DFT results

crystal & space group & system & method & quadrupole coupling eQVzz/h of ⁶⁹Ga [MHz] & net spin on the atom (in its Voronoi cell) [electrons] \\
\hline
wurtzite GaN & P63mc & Ge on N's site, charge +1, spin 1, about C3v symmetry, nucleus: Ga with 4 N at 1.96 Å, 3.31 Å from the atom with the most spin & PBEsol on HSE06 geometries & 0.51 & 0.000 \\